Calculated properties

Task: estimate the PET-OMat-S+D3(BJ) (machine-learned potential) result for a neutral N interstitial in CaB2N4H16 (C2/m) (69-atom cell, from the pure elements).
Answer: formation energy E$_f$ -0.31 eV

Task: estimate the MACE-MPA-0 (machine-learned potential) result for Au$_{10}$NbV (No. 12) (remark: not the ground state).
Answer: volume per atom 17.9 A^3/atom

Q: What does HSE give for PdRh$_5$ (No. 123) (remark: doubtful: it includes the strain energy of another functional's geometry)?
A: The E$_f$ is 0.04 eV per atom.

Task: estimate the HSE result for an Ag-on-Ru substitution in AuNb$_6$Ru (No. 200) (substituted fraction x = 1/4).
Answer: substitution energy E$_{sub}$ 2.27 eV

Task: estimate the r²SCAN+rVV10 result for an Ag-on-Rh substitution in C15 LaRh$_2$ (No. 227) (substituted fraction x = 1/16) (remark: doubtful: the average over energy may be far from the value at the Fermi level itself, and can even change the other way).
Answer: average DOS within approximately ±0.4 eV of the Fermi level 0.558 states/eV per atom

Q: What does PBEsol+DMFT give for the (100) face of Ni$_2$SiSr (No. 59) (t$_{film}$ = 6.0 Å)?
A: The maximum dynamically screened moment of a d shell in the paramagnetic state is 0.053 Bohr magnetons, the maximum short-time (τ = 0) d-shell moment is 0.941 Bohr magnetons and the mass enhancement factor is 1.186.

Q: What does optB88-vdW give for a S-on-N substitution (site 7 of 8) in Cr$_3$Mo$_5$N$_8$ (No. 156) (doped with 12.5% sulfur)?
A: The average DOS within approximately ±0.4 eV of the Fermi level is 0.638 states/eV per atom.

Q: What does LDA give for the (010) face of GaIn$_2$Sb$_3$ (No. 44) (t$_{film}$ = 6.8 Å) (remark: doubtful: the gap is so narrow that the bands may be crossed or inverted)?
A: The computed lowest direct band-gap energy E$_{dir}$ is 0.436 eV.